Computed values

CaTiO2 (P63/mmc), temperature: 300 / Boltzmann equation in the hybrid HSE06 / mean lattice thermal conductivity in HSE06 at 300 K: 24.8 W/(m K) / lattice thermal conductivity in its worst direction at 300 K by the Boltzmann equation in HSE06: 24.48 W/(m K) / ratio of the best direction's lattice thermal conductivity to the worst's at 300 K by the Boltzmann equation in HSE06: 1.04 / mean width of the phonons, as a share of their frequency, at 300 K by the Boltzmann equation in HSE06: 0.61 % / share of the lattice thermal conductivity that is tunnelling between modes at 300 K by the Boltzmann equation in HSE06: 0.74 %
LaNdAl2O6 (R32), temperature: 300 / Boltzmann equation in the hybrid HSE06 / mean lattice thermal conductivity in HSE06 at 300 K: 6.6 W/(m K) / lattice thermal conductivity in its worst direction at 300 K by the Boltzmann equation in HSE06: 5.69 W/(m K) / ratio of the best direction's lattice thermal conductivity to the worst's at 300 K by the Boltzmann equation in HSE06: 1.46 / mean width of the phonons, as a share of their frequency, at 300 K by the Boltzmann equation in HSE06: 2.50 % / share of the lattice thermal conductivity that is tunnelling between modes at 300 K by the Boltzmann equation in HSE06: 11.00 %
ZnS (P4$_2$/mnm), temperature: 300 / Boltzmann equation in the hybrid HSE06 / mean lattice thermal conductivity in HSE06 at 300 K: 18.2 W/(m K) / lattice thermal conductivity in its worst direction at 300 K by the Boltzmann equation in HSE06: 16.14 W/(m K) / ratio of the best direction's lattice thermal conductivity to the worst's at 300 K by the Boltzmann equation in HSE06: 1.38 / mean width of the phonons, as a share of their frequency, at 300 K by the Boltzmann equation in HSE06: 1.97 % / share of the lattice thermal conductivity that is tunnelling between modes at 300 K by the Boltzmann equation in HSE06: 0.68 % [measured: ZnS (phase not stated): thermal conductivity 27 W/(m K) (polycrystal, CVD, multispectral grade)]
MoGeAs (C2/m), temperature: 300 / Boltzmann equation in the hybrid HSE06 (remark: without scattering by electrons; metallic, and in good metals electrons carry most of the heat; the lattice part leaves out scattering by electrons, so may be too high) / mean lattice thermal conductivity in HSE06 at 300 K: 17.7 W/(m K) / lattice thermal conductivity in its worst direction at 300 K by the Boltzmann equation in HSE06: 14.82 W/(m K) / ratio of the best direction's lattice thermal conductivity to the worst's at 300 K by the Boltzmann equation in HSE06: 1.29
PtGeO$_4$ (Fdd2), temperature: 300 / Boltzmann equation in the hybrid HSE06 / mean lattice thermal conductivity in HSE06 at 300 K: 37.8 W/(m K) / lattice thermal conductivity in its worst direction at 300 K by the Boltzmann equation in HSE06: 29.80 W/(m K) / ratio of the best direction's lattice thermal conductivity to the worst's at 300 K by the Boltzmann equation in HSE06: 1.80 / mean width of the phonons, as a share of their frequency, at 300 K by the Boltzmann equation in HSE06: 0.62 % / share of the lattice thermal conductivity that is tunnelling between modes at 300 K by the Boltzmann equation in HSE06: 1.27 %
ZnSiF$_6$ (R$\bar{3}$), temperature: 300 / Boltzmann equation in the hybrid HSE06 / mean lattice thermal conductivity in HSE06 at 300 K: 3.3 W/(m K) / lattice thermal conductivity in its worst direction at 300 K by the Boltzmann equation in HSE06: 2.89 W/(m K) / ratio of the best direction's lattice thermal conductivity to the worst's at 300 K by the Boltzmann equation in HSE06: 1.38 / mean width of the phonons, as a share of their frequency, at 300 K by the Boltzmann equation in HSE06: 2.91 % / share of the lattice thermal conductivity that is tunnelling between modes at 300 K by the Boltzmann equation in HSE06: 7.98 %
CuPdO$_2$ (Pmmm), temperature: 300 / Boltzmann equation in the hybrid HSE06 (remark: without scattering by spins) / mean lattice thermal conductivity in HSE06 at 300 K: 71.0 W/(m K) / lattice thermal conductivity in its worst direction at 300 K by the Boltzmann equation in HSE06: 48.26 W/(m K) / ratio of the best direction's lattice thermal conductivity to the worst's at 300 K by the Boltzmann equation in HSE06: 2.21
Mg$_{12}$SeS$_{22}$ (P3), temperature: 300 / Boltzmann equation in the hybrid HSE06 / mean lattice thermal conductivity in HSE06 at 300 K: 2.31 W/(m K) / lattice thermal conductivity in its worst direction at 300 K by the Boltzmann equation in HSE06: 1.98 W/(m K) / ratio of the best direction's lattice thermal conductivity to the worst's at 300 K by the Boltzmann equation in HSE06: 1.24 / mean width of the phonons, as a share of their frequency, at 300 K by the Boltzmann equation in HSE06: 2.09 % / share of the lattice thermal conductivity that is tunnelling between modes at 300 K by the Boltzmann equation in HSE06: 27.19 %